DFT results

Q: What does PBEsol ΔSCF on r2SCAN+rVV10 geometries give for a surface Ga atom (bonded to 5 O; 1.6 Å below the adsorbate-free surface's top heavy atom) beside the adsorbed product of the step O-H* + Si2Cl6 → O-Si(SiCl3)Cl2* + HCl (SiCl3 = trichlorosilyl) on OH-terminated β-Ga₂O₃(010) with 5.8 terminal and 5.8 bridging hydroxyls per nm² (surface coverage 0.73 nm⁻²) (remark: its lab check passed, but had no case like this; the product may have lower forms)?
A: The E_B(Ga 2p3/2) − E_B(substrate Ga 2p3/2) is 0.32 eV.